V_O + N near the interface of a-Al2O3 on a-InGaZnO4, 0.7 Å into the amorphous InGaZnO4 from interface 2 by TASK (remark: one site in one model; shallow levels aren't counted; includes a wider rearrangement of the stack) => preferred charge state for a Fermi level at the valence band top of amorphous InGaZnO4 3 e, stable charge state at the CBM of amorphous InGaZnO4 -1 e
asymmetric 48.9° grain boundary (1 -4 0)/(-10 -2 7) (Σ51) in CsCl-type RhAl by LAK + Landauer transport (remark: the same calculation in r2SCAN missed its lab check on pure metals' clean boundaries) => RA product 4.57 fΩ m², ⟨R⟩ for electrons impinging from the (1 -4 0) grain 67.4 %, ⟨R⟩ for electrons impinging from the (-10 -2 7) grain 64.5 %, ballistic Landauer conductance per unit area 0.1443 ×10¹⁵ S/m²
cubic Laves phase Al2Sc, r2SCAN structure by r²SCAN + Boltzmann transport with a constant mean free path (remark: not checked against measurements) => Δρ_⊥/ρ_0 (orbital, averaged over three axes, Bλ = 100 T·nm) 1.3 %, Δρ_⊥/ρ_0 (orbital, averaged over three axes, Bλ = 1000 T·nm) 41 %, orbital LMR at B × MFP = 100 T nm (mean of three axes) 0.91 %, orbital LMR at B × MFP = 1000 T nm (mean of three axes) 24 %
CH4 on the (211) surface of rhodium by rev-vdW-DF2 (remark: this method missed its lab check on binding energies) => Gibbs free energy change on adsorption (harmonic) at 200 °C and 10 Pa 0.65 eV, Gibbs free energy change on adsorption (harmonic) at 300 °C and 10 Pa 0.83 eV, Gibbs free energy change on adsorption (harmonic) at 400 °C and 10 Pa 1.00 eV
amorphous Ga-Zn-O with Ga:Zn = 2:1, Ga atom (bonded to 4 O; 2.64 Å from the defect) at an O vacancy (charge +2; the missing O was bonded to 3 Ga; nearest metals Ga at 2.4 Å, Ga at 2.5 Å, Ga at 2.6 Å, Ga at 2.8 Å and Zn at 3.0 Å) by LAK on r²SCAN geometries (remark: such values missed their lab check; a learned potential made the glass; includes a lasting rearrangement of the glass) => ⁷¹Ga C_Q 22.1 MHz
anatase TiO2:Sn (4 Sn_Ti per 8 f.u.), one quasi-random cell, stress-free, space group P2221, the ideal anatase cell's axes a ≤ b by PBEsol (remark: the same calculation in r2SCAN+rVV10 missed its lab check) => soft-mode frequency along the a axis 37 1/cm, frequency of the soft mode polarized along b 37 1/cm, frequency of the c-polarised soft phonon 303 1/cm, proportion of the ionic dielectric response along a arising from the soft phonon 0.40, soft-mode fraction of the ionic dielectric constant along b 0.40, ratio of the soft-mode dielectric strength to the ionic permittivity along c 0.12
gaseous SiCl2(NMe2)2, name: dichlorobis(dimethylamino)silane by binary-encounter-Bethe (BEB) theory on Hartree-Fock orbitals with an ωB97M-V threshold (remark: not checked against measurements) => total electron impact ionisation cross-section at 70 eV 23.9 Å², total electron impact ionisation cross-section at 100 eV 23.2 Å², total electron impact ionisation cross-section at 200 eV 18.4 Å², total electron impact ionisation cross-section at 500 eV 10.7 Å², total electron impact ionisation cross-section at 1000 eV 6.47 Å²
TiSb2 (space group I4/mcm, #140), r2SCAN structure by LAK => a-axis ρ₀λ figure of merit in the constant-mean-free-path approximation 77.6 ×10⁻¹⁶ Ω m², ρλ along the c axis at constant λ 60.9 ×10⁻¹⁶ Ω m², resistivity-mean free path product ρλ in the constant-λ approximation (from the orientationally averaged conductivity) 71.1 ×10⁻¹⁶ Ω m²
gas-phase dissociative electron attachment e⁻ + ZrCl(OMe) → ZrCl⁻ + OCH3 by CCSD(T)//ωB97X-D3(BJ) (remark: not checked against measurements; a ground state's spin is unsure) => thermochemical threshold at 0 K 4.15 eV
bare Cu(111) surface, tetrakis(dimethylamido)hafnium adsorbed on a full inhibitor layer of CF3COOH (bound by CF3COOH → C2O2F3* + ½ H2; 6.1 per nm²), less one molecule per cell,, 1.48 nm² cell, gas at 10 Pa by transition-state theory on optB88-vdW//r²SCAN+rVV10 (remark: not checked against measurements; with estimated vibrations) => base-10 logarithm of the equilibrium fractional coverage of the intact adsorbate at 250 °C, without reactions -6.1
reaction Al(N(CH3)2)2(Me-amd)* → Al(N(CH3)2)(Me-amd)* + N(CH3)2* on Al-terminated RuAl(100), Me-amd: N,N'-dimethylacetamidinate by rev-vdW-DF2 => r(Al···N) of the scissile bond in the transition structure 3.35 Å, absolute value of the transition-state imaginary frequency, frozen slab 115 1/cm, net Bader charge of the adsorbate at the transition state -0.76 e, ΔZPE‡ (forward) -0.06 eV
hydroxylated α-Al2O3(0001) surface with 15.3 bridging OH groups per nm², F atom (bonded to Sn; accepting 2 H bonds from O; one of 2 alike) of intact adsorbed SnF4, coverage 0.73 per nm² by r²SCAN on r²SCAN+rVV10 geometries (remark: at best metastable, as a reacted form is lower; a bond of the surface opens) => F Bader charge (ground state) -0.75 e, F Bader charge (core-hole state, incl. hole charge) 0.00 e, number of electrons gained by the adsorbate on core-hole formation from Bader analysis, which overestimates the charge transfer 0.19, spread of the F 1s initial-state shifts across like atoms (highest minus lowest) 0.15 eV
dissociation of adsorbed CH2CHC into adsorbed CHCHC and H on Ni(111) by harmonic transition-state theory on optB88-vdW//rev-vdW-DF2 (remark: the same calculation in rev-vdW-DF2 missed its lab check on barriers) => log10 of the forward rate coefficient in s⁻¹ at 200 °C 7.5, log10 of the forward rate coefficient in s⁻¹ at 300 °C 8.5, log10 of the forward rate coefficient in s⁻¹ at 400 °C 9.2, log10 k_b (s⁻¹ per site, unit coverages) at 300 °C 8.1
gaseous AsCl2(NHtBu)⁻, doublet, anion of: (tert-butylamino)dichloroarsine by ωB97X-D3(BJ) => smallest arsenic–chlorine internuclear separation (central atom to ligand) 2.428 Å, longest center-to-ligand As–Cl distance 2.590 Å, interatomic distance d(As-N) 1.836 Å, Cl–As–Cl interatomic angle 178 °, min ∠Cl-As-N 85 °, ∠(Cl–As–N)_max 94 °
Si, defect pair of boron on a lattice site and the lithium interstitial, charge 0, C3v symmetry, atom: the defect's B, with 4 Si and 1 Li as neighbours by r2SCAN => highest local vibrational mode (LVM) frequency with only this atom allowed to move 603 1/cm, ν̃_E (intermediate-stiffness axis, all other atoms fixed) 515 1/cm, lowest principal Einstein frequency of the atom with the rest of the lattice held fixed 514 1/cm
the gas-phase reaction SiMe3(dmae) → SiMe3 + dmae, dmae: 2-dimethylaminoethoxo by CCSD(T)//PBE0-D3(BJ) (remark: not checked against measurements) => BDE at 298 K 497.9 kJ mol⁻¹
TiSi2 (space group Cmcm, #63), titanium-on-silicon antisite, the 4c Si site whose nearest neighbor is Si at 2.51 Å by r2SCAN => ΔV_rel, 216-site supercell 6.0 Å^3, separation between the defect atom and its nearest Si neighbour 2.56 Å, Bader charge on the Ti point-defect atom 1.12 e
Lu-substituted GaN in the layered hexagonal phase, kept flat, with Lu at 16.7% cation-site occupancy, clamped to the wurtzite phase's (0001) plane at -2% biaxial strain, one quasi-random Ga40Lu8N48 cell by HSE06 on r²SCAN+rVV10 geometries (remark: not checked against measurements) => anion-aligned VBM shift from the wurtzite film 0.22 eV, lowest unoccupied level with respect to that of the wurtzite film, using the anions for alignment -0.25 eV
conversion of Ta(NH2)Cl5* to Ta(HCl)(NH)Cl4* on N-terminated ε-TaN(10-11) by rev-vdW-DF2 (remark: this method puts whole depositions too far uphill) => energy change of the surface reaction, each species adsorbed on its own 0.48 eV
aqueous etch step in which water, assisted by HF, cleaves the Si-Si bond of the Si cluster model SiH2(SiH3)-SiH3, 3 further explicit waters, etchant at 1 mol/L, direct path with no adduct by LC-ωPBE-D3(BJ)/SMD//B3LYP-D4 (remark: this method missed its lab check) => free energy of the pre-reaction complex with respect to the isolated reactants at 25 °C 29.1 kJ mol⁻¹, transition-state free energy relative to infinitely separated reactants at 25 °C (Si–O bond forms as Si–Si bond breaks, with 4 H transfers) 150.5 kJ mol⁻¹, G(product complex) − G(separated reactants) at 25 °C -26.9 kJ mol⁻¹
Li interstitial in a-SrTiO3, charge +1, mean over cells by r2SCAN (remark: a learned potential made the glass) => Bader charge of Li at the start of migration 0.89 e, total magnetic moment in the initial state of migration 0 μB, distance from Li to its nearest atom at the start of migration 1.85 Å, glass strain energy at the initial minimum of the migration path 1.02 eV
TiF7³⁻ ion in water solution, pentagonal bipyramidal, singlet by ωB97M-V/SMD//B3LYP-D4 with no outer waters => Ti–F Wiberg bond index (min) 0.50, WBI_max(Ti–F) 0.61
amorphous In-Zn-O with In:Zn = 1:1, O atom (bonded to 4 In at 2.14 to 2.24 Å), defect-free, quenched sample 2 by r2SCAN (remark: such values missed their lab check; a learned potential made the glass) => nuclear quadrupole coupling constant C_Q of ¹⁷O -2.08 MHz, electric-field-gradient (EFG) asymmetry η 0.81
a-InGaZnO4 at a low density of 4.75 g/cm³, Zn atom (bonded to 4 O; 3.42 Å from the defect) at interstitial H (charge +1; as a hydroxyl; nearest metals Ga at 2.6 Å, In at 2.8 Å, Ga at 2.9 Å, Zn at 3.0 Å and Zn at 3.4 Å) by r2SCAN (remark: such values missed their lab check; a learned potential made the glass; the sign means little, as η is near 1) => ⁶⁷Zn NMR quadrupolar coupling parameter C_Q 7.6 MHz, electric-field-gradient (EFG) asymmetry η 0.90